Calculated properties

At the hybrid DFT (HSE06) level, Au2Al (space group Fm-3m) shows a calculated band gap of 0.00 eV. In the lab, Au2Al (phase not stated) shows a band gap of 0 eV (metallic, no gap).
At the evGW0@r2SCAN level, Al₃GaSb₄ (space group Pmm2) shows a calculated band gap of 1.56 eV.